{"formula": "InSbSn", "sg": "P3m1, #156", "xc": "r²SCAN", "near-Fermi-level density of states (DOS, window half-width ≈ 0.2 eV) [states/eV per atom]": 0.369, "average vF [10⁵ m/s]": 8.775}
{"formula": "Ag7Pt3", "case": "(110) film, ~9 Å slab cut parallel to the {111} planes of the cubic parent structure", "xc": "BEEF-vdW", "near-Fermi-level density of states (DOS, window half-width ≈ 0.2 eV) [states/eV per atom]": 0.501}
{"formula": "GeY (001) surface", "sg": "I41/amd, #141", "case": "t_film = 5.3 Å", "xc": "LDA", "remark": "doubtful", "near-Fermi-level density of states (DOS, window half-width ≈ 0.2 eV) [states/eV per atom]": 0.841}
{"formula": "Ge4Ru2Y3 (010) surface", "sg": "C2/m, #12", "case": "t_film = 6.4 Å", "xc": "HSE06", "remark": "doubtful: the k-mesh, or the interpolation on it, may be too coarse", "near-Fermi-level density of states (DOS, window half-width ≈ 0.2 eV) [states/eV per atom]": 0.398}
{"formula": "Ta2Pd4Au3", "sg": "C2/m", "xc": "HSE06", "near-Fermi-level density of states (DOS, window half-width ≈ 0.2 eV) [states/eV per atom]": 0.219}
{"formula": "FMnSe", "sg": "P3m1, #156", "case": "sheet, layer count 2", "xc": "HSE06", "near-Fermi-level density of states (DOS, window half-width ≈ 0.2 eV) [states/eV per atom]": 0.225, "spin polarisation near the Fermi level [%]": 99.73, "maximum local spin moment [μ_B]": 4.189}
{"formula": "AlC2Nb (10-10) surface", "sg": "R-3m, #166", "case": "t_film = 9.0 Å", "xc": "r²SCAN+SOC", "near-Fermi-level density of states (DOS, window half-width ≈ 0.2 eV) [states/eV per atom]": 0.308}
{"formula": "Mg8Pd2Sn3 (100) surface", "sg": "Cmmm, #65", "case": "t_film = 8.7 Å", "xc": "r²SCAN", "remark": "doubtful", "near-Fermi-level density of states (DOS, window half-width ≈ 0.2 eV) [states/eV per atom]": 0.346}
{"formula": "LiNi2Si (110) surface", "sg": "Fm-3m, #225", "case": "t_film = 3.9 Å", "xc": "r²SCAN", "near-Fermi-level density of states (DOS, window half-width ≈ 0.2 eV) [states/eV per atom]": 0.318}
{"formula": "CuGe2LaNi (100) surface", "sg": "I-4m2, #119", "case": "t_film = 4.2 Å", "xc": "WC", "remark": "doubtful", "near-Fermi-level density of states (DOS, window half-width ≈ 0.2 eV) [states/eV per atom]": 0.769}
{"formula": "Cu3Pd2Y2 (100) surface", "sg": "C2/m, #12", "case": "t_film = 4.4 Å", "xc": "SG4", "near-Fermi-level density of states (DOS, window half-width ≈ 0.2 eV) [states/eV per atom]": 0.458}
{"formula": "CuNi (001) surface", "sg": "C2/m, #12", "case": "t_film = 11.5 Å", "xc": "r²SCAN", "near-Fermi-level density of states (DOS, window half-width ≈ 0.2 eV) [states/eV per atom]": 0.956, "spin polarisation near the Fermi level [%]": -62.59, "maximum local spin moment [μ_B]": 0.571}
{"formula": "Al5CoRu4", "sg": "P4/mmm, #123", "xc": "r²SCAN", "near-Fermi-level density of states (DOS, window half-width ≈ 0.2 eV) [states/eV per atom]": 0.672}
{"formula": "Ag3Al", "case": "(11-20) film, thickness ≈ 9 Å, Au substituted for the outermost Ag", "xc": "r²SCAN", "near-Fermi-level density of states (DOS, window half-width ≈ 0.2 eV) [states/eV per atom]": 0.284}
{"formula": "Hf2Ta3 (001) surface", "sg": "C2/m, #12", "case": "t_film = 14.5 Å", "xc": "r²SCAN+rVV10+SOC", "near-Fermi-level density of states (DOS, window half-width ≈ 0.2 eV) [states/eV per atom]": 1.146}
{"formula": "Co2Pt3Ni4", "sg": "C2/m", "case": "(001) surface, 11.1 Å film", "xc": "r²SCAN", "near-Fermi-level density of states (DOS, window half-width ≈ 0.2 eV) [states/eV per atom]": 0.925, "spin polarisation near the Fermi level [%]": -69.09, "maximum local spin moment [μ_B]": 2.153}
{"formula": "Cl6Cu2Mo", "sg": "R3, #146", "case": "sheet, layer count 2", "xc": "r²SCAN", "near-Fermi-level density of states (DOS, window half-width ≈ 0.2 eV) [states/eV per atom]": 0.560, "spin polarisation near the Fermi level [%]": 99.99, "maximum local spin moment [μ_B]": 1.814}
{"formula": "Cr2Rh3Zn (101) surface", "sg": "P4/mmm, #123", "case": "t_film = 5.7 Å", "xc": "PBEsol", "near-Fermi-level density of states (DOS, window half-width ≈ 0.2 eV) [states/eV per atom]": 1.340, "spin polarisation near the Fermi level [%]": 53.14, "maximum local spin moment [μ_B]": 3.161}
{"formula": "AgGaZn2", "sg": "R3m, #160", "xc": "PBEsol", "near-Fermi-level density of states (DOS, window half-width ≈ 0.2 eV) [states/eV per atom]": 0.275, "average vF [10⁵ m/s]": 9.985}
{"formula": "Cr4Fe (100) surface", "sg": "C2/m, #12", "case": "t_film = 11.5 Å", "xc": "LDA", "near-Fermi-level density of states (DOS, window half-width ≈ 0.2 eV) [states/eV per atom]": 1.300, "spin polarisation near the Fermi level [%]": 17.14, "maximum local spin moment [μ_B]": 1.461}
{"formula": "Au2MgYZn2 (11-20) surface", "sg": "P-3m1, #164", "case": "t_film = 6.7 Å", "xc": "r²SCAN+D3(BJ)", "near-Fermi-level density of states (DOS, window half-width ≈ 0.2 eV) [states/eV per atom]": 0.603}
{"formula": "GaTiZn (11-20) surface", "sg": "P-6m2, #187", "case": "t_film = 8.4 Å", "xc": "HSE06", "near-Fermi-level density of states (DOS, window half-width ≈ 0.2 eV) [states/eV per atom]": 0.455}
{"formula": "Ca3CuPd (010) surface", "sg": "P21/m, #11", "case": "t_film = 8.3 Å", "xc": "HSE12s+SOC", "near-Fermi-level density of states (DOS, window half-width ≈ 0.2 eV) [states/eV per atom]": 0.504}
{"formula": "Al6Cu2NiPt", "sg": "Cm, #8", "xc": "LDA", "near-Fermi-level density of states (DOS, window half-width ≈ 0.2 eV) [states/eV per atom]": 0.194}